| compound | symmetry | system | theory | result |
|---|---|---|---|---|
| TaRhCo | P63/mmc | -1.5% biaxial strain in the (0001) plane | DFT-r2SCAN | lattice constant a 4.166 Å; lattice constant c 5.341 Å; density 14.18 g/cm³; mean distance to the nearest neighbour 2.494 Å; shortest distance from Rh to its first shell of neighbours 2.671 Å; longest distance from Rh to its first shell of neighbours 2.751 Å |
| tetragonal LuP2Ti2Zr | I4mm | +0.75% biaxial strain in the (001) plane | DFT-r2SCAN | lattice constant a 3.774 Å; lattice constant c 14.55 Å; density 6.795 g/cm³; mean distance to the nearest neighbour 2.678 Å; shortest distance from Ti to its first shell of neighbours 2.625 Å; longest distance from Ti to its first shell of neighbours 2.668 Å |
| tetragonal B2CSe | I-42d | at 5 GPa | DFT-r2SCAN | lattice constant a 4.285 Å; lattice constant c 8.377 Å; density 4.863 g/cm³; mean distance to the nearest neighbour 1.761 Å; mean distance from the Se site to its 4 nearest neighbours 2.075 Å |
| cubic CGeSc3 | Pm-3m | - | DFT-r2SCAN | lattice constant a 4.433 Å; density 4.185 g/cm³; mean distance to the nearest neighbour 2.400 Å; mean distance from Ge to its 12 nearest neighbours 3.134 Å |
| Ti2TaW3 | P3m1 | - | DFT-r2SCAN | lattice constant a 4.504 Å; lattice constant c 5.580 Å; density 14.03 g/cm³; mean distance to the nearest neighbour 2.738 Å |
| L10 GaTi | P4/mmm | - | DFT-r2SCAN | lattice constant a 2.798 Å; lattice constant c 3.941 Å; density 6.327 g/cm³; mean distance to the nearest neighbour 2.793 Å; shortest distance from Ga to another atom 2.793 Å |
| monoclinic Hf3N2 | C2/m | - | rVV10 | lattice constant a 5.611 Å; lattice constant b 3.240 Å; lattice constant c 8.068 Å; density 13.12 g/cm³; mean distance to the nearest neighbour 2.291 Å; mean distance from Hf to its 3 nearest neighbours 2.306 Å |
| tetragonal GaGeMn2 | I4mm | - | DFT-r2SCAN | lattice constant a 2.877 Å; lattice constant c 15.27 Å; density 6.628 g/cm³; mean distance to the nearest neighbour 2.566 Å |